Calculations on the (100) surface of GdAl (Pbcm) (ending in Al over Gd) with r2SCAN yield an Al surface-atom displacement along the outward normal, referenced to the slab center of -0.31 Å.